Rh (space group Fm-3m), step along [1-12] on the (110) surface, unreconstructed, one layer high, from the vicinal (7 5 -1) surface with terraces 6.5 Å wide | GGA-PBEsol (remark: the same calculation in r2SCAN+rVV10 missed its lab check) | energy to form one repeat length of step edge: 293 meV | formation energy per unit length of step edge: 63.4 meV/Å
cubic iridium (space group Fm-3m, No. 225), [001] step on the (110) surface, unreconstructed, one layer high, from the vicinal (210) surface with terraces 4.1 Å wide | RPBE on rescaled PBEsol geometries (remark: the same calculation in r2SCAN+rVV10 missed its lab check) | energy to form one repeat length of step edge: 324 meV | formation energy per unit length of step edge: 83.3 meV/Å
Pt (space group Fm-3m), step along [011] on the (100) surface, unreconstructed, one layer high, from the vicinal (7 -1 1) surface with terraces 9.7 Å wide | RPBE on rescaled PBEsol geometries (remark: the same calculation in r2SCAN+rVV10 missed its lab check; not converged with the slab's thickness or the k-mesh; the unreconstructed terrace may be unstable against steps) | energy to form one repeat length of step edge: -15 meV | formation energy per unit length of step edge: -5.2 meV/Å
hexagonal cobalt (space group P6<sub>3</sub>/mmc, No. 194), [0001] step on the (10-10) surface, unreconstructed, terrace ending in a close pair of planes, one layer high, from the vicinal (6-1-50) surface with terraces 13.5 Å wide, lowest-energy edge termination in PBEsol, whose least coordinated atom is Co with 7 neighbours | RPBE on rescaled PBEsol geometries (remark: the same calculation in r2SCAN+rVV10 missed its lab check) | energy to form one repeat length of step edge: 486 meV | formation energy per unit length of step edge: 119.4 meV/Å
cubic nickel (space group Fm-3m, No. 225), close-packed step with a triangular microfacet (type B) between (111) terraces, unreconstructed, one layer high, from the vicinal (331) surface with terraces 5.0 Å wide | LDA on rescaled PBEsol geometries (remark: the same calculation in r2SCAN+rVV10 missed its lab check) | energy to form one repeat length of step edge: 454 meV | formation energy per unit length of step edge: 187.5 meV/Å
cubic titanium nitride (space group Fm-3m, No. 225), A step, running along a close-packed direction and exposing a square microfacet, on Ti-terminated (111) terraces, unreconstructed, one layer high, from the vicinal (112) surface with terraces 6.9 Å wide, second lowest-energy edge termination in PBEsol at midway chemical potentials, whose least coordinated atom is Ti with 3 neighbours, with 0.33 more N atoms per period than the crystal and its terraces would have | GGA-PBEsol (remark: the same calculation in r2SCAN+rVV10 missed its lab check; the unreconstructed terrace may be unstable against steps) | formation energy per step period at the center of the chemical potential range bounded by the pure elements: -414 meV | E<sub>step</sub> per unit length (μ midway between the pure-element limits): -139.1 meV/Å | formation energy per step period at the chemical potential of elemental titanium: 234 meV | formation energy per step period at the chemical potential of elemental nitrogen: -1062 meV